Computed values

Within RPBE against the same mixture relaxed again, Sc4Bi3Se (space group #65) (compare: mixture) is found to have a ΔE_RPBE vs. competing-phase mixture of 35 meV/atom.

Ti3O3N2 (space group #63) was studied in r2SCAN+rVV10, where its magnetic moment equals 0.00 μB per atom.

Within r2SCAN meta-GGA, Sc2IrIn (102) (space group #123) is found to have a surface energy σ of 1.23 J m-2.

Within DFT (PBEsol), Nb4Cr2Si5 (010) (space group #72) (spin polarisation off) is found to have an E_vac − EF of 4.29 eV.

Within harmonic phonons (r2SCAN, with PBEsol+U's Born charges), Y6FeSi2S14 (space group #143) is found to have a r2SCAN wavenumber of the lowest Γ-point optical phonon (negative when imaginary) of 61 cm⁻¹, a highest Γ-point phonon frequency without LO-TO splitting (r2SCAN) of 564 cm⁻¹, an ω_min at cell-doubling q-points (r2SCAN, negative if imaginary) of 42 cm⁻¹, a largest imaginary phonon frequency (r2SCAN, given as negative, 0 if none) of 0 cm⁻¹, a maximum phonon frequency (r2SCAN) of 576 cm⁻¹ and a ⟨ωph⟩ (r2SCAN) of 227 cm⁻¹.

NdScO3 (121) (space group #62) was studied in r2SCAN meta-GGA, where its surface energy σ equals 1.34 J m-2.

Within r2SCAN+rVV10, PrSmS3 (101) (space group #62) is found to have a surface energy σ of 0.85 J m-2.

Cu2InBSe4 (space group #82) was studied in r2SCAN meta-GGA, where its average volume per atom equals 20.6 A^3/atom.

Within optB86b-vdW, SbTe2 (space group P-3m1) is found to have a ΔHf of -0.04 eV/atom.

Within r2SCAN meta-GGA, MgCd3S4 (space group Pmn21) (temperature: 300) is found to have a lattice thermal conductivity along the c axis at 300 K (BTE, r2SCAN) of 7.35 W/mK.

Within HSE06 hybrid DFT, NaLiGa2Si4O12 (space group #5) is found to have a theoretical Eg of 6.47 eV.

SnV3O9 (space group Cc) was studied in r2SCAN+U, where its elastic shear modulus equals 26 GPa and its elastic modulus (E) equals 63 GPa.

chalcopyrite LiGaTe2 was studied in HSE06 hybrid DFT, where its valence band complexity factor Nv*K* from HSE06 equals 0.8, its smallest eigenvalue of the HSE06 hole effective mass tensor equals 0.38 mₑ, its largest eigenvalue of the HSE06 hole effective mass tensor equals 0.64 mₑ, its smallest HSE06 direct gap between the top two valence bands near the band edge equals 0.12 eV, its assured valence-band Fermi surface complexity factor Nv*K* from HSE06 equals 0.8 and its assured hole density-of-states effective mass (HSE06) equals 0.46 mₑ.

AgIn3As2Te2 (space group P-4m2) was studied in HSE06 hybrid DFT, where its average volume per atom equals 31.2 A^3/atom.

Within HSE06 hybrid DFT, GeMo2O8 (space group #13) is found to have a lattice contribution to the thermal conductivity at 300 K, maximum over all directions (Boltzmann transport, HSE06) of 7.81 W/mK.

C2F4 (11-2) (space group #14) was studied in r2SCAN+rVV10, where its surface energy σ equals 0.13 J m-2.

Within rev-vdW-DF2, GeAs3S6 (space group #146) is found to have a magnetic moment of 0.00 μB per atom.

Pb2MgO5 (space group #63) was studied in r2SCAN, without spin-orbit coupling, over all directions, where its average electron effective mass equals 0.23 mₑ.

Within r2SCAN meta-GGA, Zr2Ni3 (space group #43) is found to have an average volume per atom of 15.0 A^3/atom.

Measurements on Cu3Mo2O8(OH)2 (lindgrenite, P21/c) find a refractive index of 2.002 (at 589 nm). Cu3Mo2O8(OH)2 (space group #2) was studied in r2SCAN+U, where its theoretical Kane energy at the minimum direct band gap equals 0.00 eV, its theoretical optical absorption edge minus bandgap equals 0.37 eV, its birefringence Δn at 589 nm equals 0.125 and its refractive index at 589 nm equals 2.23.

Within r2SCAN+rVV10, orthorhombic inverse perovskite Sr3SiO is found to have a magnetic moment of 0.00 μB per atom.

K2AgRhI6 (space group #164) was studied in HSE06 hybrid DFT, where its theoretical Eg equals 1.68 eV.

Within HSE06 hybrid DFT, monoclinic Sr2ZnWO6 is found to have a theoretical smallest direct band-gap energy Eg,dir of 4.78 eV.

Within r2SCAN meta-GGA, SrAl2O4 (space group #11) is found to have a magnetic moment of 0.00 μB per atom.

Sc3TaN4 (space group #13) was studied in r2SCAN meta-GGA, where its bulk elastic modulus equals 247 GPa.

Within linear response in r2SCAN, B2 RuAl (space group #221) is found to have a dimensionless e-ph coupling constant of 0.38.

As measured, LuBO3 (phase not stated) has a density of 6.9 g/cm³. calcite LuBO3 was studied in r2SCANh, where its theoretical smallest direct band-gap energy Eg,dir equals 7.13 eV, its theoretical band gap including spin-orbit coupling equals 6.69 eV, its volumetric mass density equals 6.91 g/cc and its formation energy ΔEcp relative to the most competing phases equals 17 meV/atom.

Within r2SCAN meta-GGA, Ca2FeIrO6 (space group P21/c) is found to have a bulk elastic modulus of 172 GPa.

Within r2SCAN+rVV10, BaAg2GeS4 (space group I-42m) is found to have a magnetic moment of 0.00 μB per atom.

K3AsSe4 (space group #62) was studied in r2SCAN meta-GGA, where its a-axis lattice thermal conductivity at 300 K (r2SCAN, phonon BTE) equals 0.39 W/mK, its κ_lat,b (300 K, BTE, r2SCAN) equals 0.43 W/mK, its lattice thermal conductivity along the c axis at 300 K (BTE, r2SCAN) equals 0.30 W/mK, its κ-weighted median phonon MFP (r2SCAN, BTE, 300 K) equals 10.1 nm, its average LTC at 300 K excluding isotope scattering, from r2SCAN Boltzmann transport calculations equals 0.38 W/mK and its proportion of heat-carrying phonon scattering due to four-phonon interactions in an r2SCAN BTE calculation at 300 K equals 16.4 %.

Within phonons at Γ and the response to a field (r2SCAN), Sn7GeO16 (space group Immm) is found to have a static dielectric constant used in AMSET of 11.9 and an effective polar optical phonon energy ħω_po of 71 meV.

When BaF2 (fluorite, Fm-3m) is measured, the surface energy is 0.28 J/m² (controlled cleavage). Within r2SCAN meta-GGA, the (110) surface of frankdicksonite (BaF2) is found to have a surface energy σ of 0.46 J m-2.